When the band of the bend of OH bonded to Si (mixed with the Si-O stretch of OH bonded to Si; motion of the slab's own bonds; the highest in wavenumber of 3 such; one mode per cell) at the reacting site after the step Hf-O-H* + ZrCl4 → Hf-O-ZrCl3* + HCl (earlier: HfCl4 binds at O-H and loses Cl as HCl, then H2O replaces the grafted group's Cl with OH, releasing HCl (three times)) on low-cristobalite SiO2(101) (single-silanol coverage: 4.9 nm⁻²) (1.6 nm² cell) is calculated with PBEsol (remark: not checked against measurements; the product may have lower forms; rough, from few k-points), the infrared band strength per cell, summed over the two in-plane axes is 34 km/mol.
When the band of the scissor of AsH2 bonded to Si (one mode per cell) at the reacting site after the step AsH3(g) → AsH2* + H* (at the two atoms of one dimer (bare Si and bare Si)) on clean Si0.5Ge0.5(001)-2×1 (2.5 nm² cell) is calculated with PBEsol (remark: not checked against measurements; the product may have lower forms; rough, from few k-points), the infrared band strength per cell, summed over the two in-plane axes is 33 km/mol.
We ran PBEsol on the band of the bend of NH bonded to Al and Hf (mixed with the rock of NH2 bonded to Al; the lower in wavenumber of 2 such; one mode per cell) at the reacting site after the step N-H* + Hf(NEtMe)4 → N-Hf(NEtMe)3* + HNEtMe on NH2/H-terminated AlN(10-10) (one NH2 on each surface Al, one H on each surface N) (0.9 nm² cell) (remark: not checked against measurements; the product may have lower forms) and found that its I_IR per cell (E ⊥ surface) is 1.0 km/mol.
We ran rev-vdW-DF2 on the band of the skeletal bend at N bonded to two C and Si (mixed with the motion of the slab's own bonds; one mode per cell) at the reacting site after the step Si-H* + Hf(NEtMe)4 → Si-NEtMe* + HfH(NEtMe)3 on hydrogen-terminated silicon (100)-(2×1) with one hydrogen atom at each end of every dimer (1.2 nm² cell) (remark: not checked against measurements; the product may have lower forms; less sure, as it couples to atoms that were held) and found that its I_IR per cell (E ⊥ surface) is 0.4 km/mol.
We ran rev-vdW-DF2 on the band of the O-H stretch of hydrogen-bonded OH bonded to two Al and Hf (one mode per cell) at the reacting site after the step O-H* + Hf(OMe)4 → O-Hf(OMe)3* + MeOH on hydroxyl-terminated α-Al2O3(0001) (15.3 μ-OH/nm²) (1.4 nm² cell) (remark: not checked against measurements; the product may have lower forms) and found that its I_IR per cell (E ⊥ surface) is 0.9 km/mol.
When the band of the bend of OH bonded to two Hf (the higher in wavenumber of 2 such; one mode per cell) at the reacting site after the step O-H* + SiMe3Cl → O-SiMe3* + HCl on hydroxylated m-HfO2(-111) with 2.3 terminal and 2.3 bridging OH groups per nm² (1.3 nm² cell) is calculated with r2SCAN+rVV10 (remark: not checked against measurements; the product may have lower forms), the I_IR per cell (E ⊥ surface) is 110 km/mol.
When the band of the N-H stretch of weakly hydrogen-bonded NH bonded to two Si (2 modes per cell) at the reacting site before the step N-H* + MoF6 → N-MoF5* + HF on β-Si3N4(0001) with 6.0 NH2 and 6.0 NH per nm² (1.5 nm² cell) is calculated with r2SCAN+rVV10 (remark: not checked against measurements), the I_IR per cell (E ⊥ surface) is 22 km/mol.
We ran r2SCAN+rVV10 on the band of the skeletal bend at S bonded to C and three Co (mixed with the Co-S stretch of S bonded to C and three Co; skeletal bend at Co bonded to 9 Co and S; one mode per cell) at the reacting site after the step EtSH → SEt* + H* (EtSH dissociates at a bond to H) on clean (0001) surface of cobalt (0.8 nm² cell) (remark: not checked against measurements; the product may have lower forms) and found that its I_IR per cell (E ⊥ surface) is 0.0 km/mol.